Simulation summary

Crystal; Space group; Method; Remark; Highest zone-center phonon [cm-1]
Bi3InS6; R3m; r2SCAN+rVV10; without LO-TO splitting; 278